First-principles data

Q: What does r²SCAN, intrinsic part, bands filled at 300 K give for Lu<sub>2</sub>IrIn (space group Fm-3m)?
A: The unconventional spin Hall conductivity (r²SCAN, spin polarisation along the spin flow) is 0 ħ/e S/cm and the spin Hall conductivity σ<sub>SH</sub> from the r2SCAN meta-GGA is 816 ħ/e S/cm.

Q: What does r²SCAN, intrinsic part, bands filled at 300 K give for Li4Tl3Pb (space group I4/mmm)?
A: The unconventional spin Hall conductivity (r²SCAN, spin polarisation along the spin flow) is 21 ħ/e S/cm and the spin Hall conductivity σ<sub>SH</sub> from the r2SCAN meta-GGA is 263 ħ/e S/cm.

Task: estimate the r²SCAN, intrinsic part, bands filled at 300 K result for Pt<sub>3</sub>In<sub>2</sub>Sb (space group P2<sub>1</sub>2<sub>1</sub>2<sub>1</sub>).
Answer: unconventional spin Hall conductivity (r²SCAN, spin polarisation along the spin flow) 176 ħ/e S/cm and spin Hall conductivity σ<sub>SH</sub> from the r2SCAN meta-GGA 475 ħ/e S/cm

Q: What does r²SCAN, intrinsic part, bands filled at 300 K give for ThBiSb (space group Pnma)?
A: The unconventional spin Hall conductivity (r²SCAN, spin polarisation along the spin flow) is 38 ħ/e S/cm and the spin Hall conductivity σ<sub>SH</sub> from the r2SCAN meta-GGA is 23 ħ/e S/cm.

Q: What does r²SCAN, intrinsic part, bands filled at 300 K give for Hf<sub>4</sub>NH<sub>5</sub> (space group R3m)?
A: The unconventional spin Hall conductivity (r²SCAN, spin polarisation along the spin flow) is 59 ħ/e S/cm and the spin Hall conductivity σ<sub>SH</sub> from the r2SCAN meta-GGA is -894 ħ/e S/cm.

Q: What does r²SCAN, intrinsic part, bands filled at 300 K give for TiWC2 (space group P63/mmc) (remark: two meshes differ by 22)?
A: The unconventional spin Hall conductivity (r²SCAN, spin polarisation along the spin flow) is 43 ħ/e S/cm.

Q: What does r²SCAN, intrinsic part, bands filled at 300 K give for CdBi<sub>2</sub> (space group Pa-3) (remark: two meshes differ by 13)?
A: The unconventional spin Hall conductivity (r²SCAN, spin polarisation along the spin flow) is 10 ħ/e S/cm.

Task: estimate the r²SCAN, intrinsic part, bands filled at 300 K result for RhPt<sub>2</sub> (space group P-3m1).
Answer: unconventional spin Hall conductivity (r²SCAN, spin polarisation along the spin flow) 324 ħ/e S/cm and spin Hall conductivity σ<sub>SH</sub> from the r2SCAN meta-GGA 1942 ħ/e S/cm

Q: What does r²SCAN, intrinsic part, bands filled at 300 K give for TiTa<sub>10</sub>Nb<sub>3</sub>C<sub>7</sub> (space group P3m1) (remark: two meshes differ by 37)?
A: The unconventional spin Hall conductivity (r²SCAN, spin polarisation along the spin flow) is 42 ħ/e S/cm.

Task: estimate the r²SCAN, intrinsic part, bands filled at 300 K result for Hf<sub>3</sub>TaAl<sub>2</sub>C<sub>2</sub> (space group P3m1).
Answer: unconventional spin Hall conductivity (r²SCAN, spin polarisation along the spin flow) 93 ħ/e S/cm and spin Hall conductivity σ<sub>SH</sub> from the r2SCAN meta-GGA -262 ħ/e S/cm

Q: What does r²SCAN, intrinsic part, bands filled at 300 K give for Ta<sub>6</sub>O (space group C2/m)?
A: The unconventional spin Hall conductivity (r²SCAN, spin polarisation along the spin flow) is 200 ħ/e S/cm and the spin Hall conductivity σ<sub>SH</sub> from the r2SCAN meta-GGA is -597 ħ/e S/cm.

Q: What does r²SCAN, intrinsic part, bands filled at 300 K give for cubic perovskite SrTaO<sub>3</sub> (space group Pm-3m)?
A: The unconventional spin Hall conductivity (r²SCAN, spin polarisation along the spin flow) is 0 ħ/e S/cm and the spin Hall conductivity σ<sub>SH</sub> from the r2SCAN meta-GGA is -40 ħ/e S/cm.

Task: estimate the r²SCAN, intrinsic part, bands filled at 300 K result for Sc<sub>3</sub>Te<sub>4</sub> (space group R3m).
Answer: unconventional spin Hall conductivity (r²SCAN, spin polarisation along the spin flow) 65 ħ/e S/cm and spin Hall conductivity σ<sub>SH</sub> from the r2SCAN meta-GGA -4 ħ/e S/cm

Q: What does r²SCAN, intrinsic part, bands filled at 300 K give for Ta<sub>8</sub>WOsSb<sub>2</sub> (space group P-4m2) (remark: two meshes differ by 17)?
A: The unconventional spin Hall conductivity (r²SCAN, spin polarisation along the spin flow) is 4 ħ/e S/cm.

Q: What does r²SCAN, intrinsic part, bands filled at 300 K give for La<sub>3</sub>SbTe<sub>2</sub> (space group Immm)?
A: The unconventional spin Hall conductivity (r²SCAN, spin polarisation along the spin flow) is 13 ħ/e S/cm and the spin Hall conductivity σ<sub>SH</sub> from the r2SCAN meta-GGA is -49 ħ/e S/cm.

Q: What does r²SCAN, intrinsic part, bands filled at 300 K give for BiPtSe (space group P2<sub>1</sub>3) (remark: two meshes differ by 32)?
A: The unconventional spin Hall conductivity (r²SCAN, spin polarisation along the spin flow) is 48 ħ/e S/cm.